1. CH₂OH adsorbed on the Rh(100) surface: rev-vdW-DF2 (remark: this method missed its lab check) formation energy taking CH₄(g), H₂O(g) and H₂(g) as reference states 0.79 eV
2. HCOO adsorbed on Ru(10-15) precovered with 5.9 C2H5 per nm², 1.35 nm² cell: RPBE//rev-vdW-DF2 (remark: the same calculation in rev-vdW-DF2 missed its lab check on clean surfaces; the layer rearranges into a higher form than its reference, and a lower one may exist; the layer has a lower arrangement that the search missed; the search may have missed a lower arrangement of the layer) formation energy taking H₂O(g), CH₄(g) and H₂(g) as reference states 2.61 eV, coverage-induced change in adsorption energy from the clean surface (positive if weaker) 1.81 eV